HSE06@PBE predicts that CdHgPBr (space group Pmm2) (+0.5% uniaxial strain along [010]) has a calculated E$_{g}$^dir of 1.878 eV. DFT (PBE) predicts that Zr$_{2}$TiSe$_{6}$ (space group No. 164) has a crystallographic density D$_{x}$ of 5.998 g/cc, an avg. NN distance r$_{NN}$ of 2.656 Å, a unit-cell parameter a of 4.960 Å, a c of 9.149 Å and an avg. 1NN shell distance (Se site) of 3.068 Å.